[PBEsol ΔSCF on HSE06 geometries] SiO2 on the polar faces of 4H-SiC, C atom (bonded to 1 H at 1.09 Å, 1 C at 1.70 Å and 2 Si at 1.86 to 1.87 Å; 3.8 Å from the defect's centre; 0.1 Å into the amorphous SiO2 from the interface at the Si face (0001) of 4H-SiC) at an O vacancy (charge +2; 2.7 Å into the amorphous SiO2 from the interface at the Si face (0001) of 4H-SiC) in a stack (remark: atoms' shifts narrowly missed their lab check; one small model of the interface; a final state kept from drawing electrons into an empty level; includes this model's interface dipole): screening term in ΔEB(C 1s), with the mean line inside the defect-free 4H-SiC taken as zero = -0.14 eV